Within PET-MAD-S 1.6 (machine-learned potential), D0a TiCu3 is found to have a volume of 12.6 Å^3/atom. A (101)-oriented film of VMo4Si3 (with a thickness of about 11 Å, orientation given in the ordered crystal's own axes) was studied in HSE, where its electronic DOS in a window of about ±0.2 eV centered on the Fermi energy equals 0.560 states/eV per atom. Within AM05, Bi_Zn in monoclinic ZnN6 (space group C2) (1/6 substitution) (remark: doubtful: it includes the strain energy of another functional's geometry) is found to have a substitution energy of 2.32 eV. ilmenite-type ZnTiO3 was studied in HSE, where its volume equals 10.4 Å^3/atom. BeCuGaSe3 (space group Cm) was studied in HSE, where its E_f equals -0.71 eV atom⁻¹. Cr_Al in Ti5Al2C3 MAX phase (1/8 substitution) was studied in GGA-PBEsol, where its substitution energy equals 2.41 eV. Within TM, neutral Va_La (next to 2 Bi, 1 Co, 4 La and 3 Sn) in monoclinic La4CoSnBi (space group P21/m) (28 atoms/cell) is found to have an electronic DOS in a window of about ±0.4 eV centered on the Fermi energy of 0.649 states/eV per atom. the (11-20) hexagonal Zr2NiAsP surface (space group P63/mmc) (7.6 Å thick film) was studied in HSE12 (remark: doubtful: it includes the strain energy of another functional's geometry), where its E_surf equals 1.93 J/m^2.